At the r²SCAN with half a core hole level, an O atom (neighbours Ga at 1.84 Å (which has 4 O), Zn at 2.04 Å (5 O), In at 2.13 Å (6 O)) in non-crystalline InGaZnO4 (pristine structure from quench run 8, 1 eV line broadening, absolute energy scale set by the measured peak of ZnO) (remark: such values missed their lab check; a learned potential made the glass) shows an onset energy of the oxygen K-edge NEXAFS spectrum at the 0.25 Mb level of 531.48 eV, a spectral centroid Ec of the oxygen K-edge absorption in the range 528 to 548 eV of 538.88 eV, a photon energy of the 1st of 2 absorption maxima at the oxygen K edge of 534.4 eV and an E_peak (O K-edge XAS, 2nd of 2 peaks) of 537.7 eV.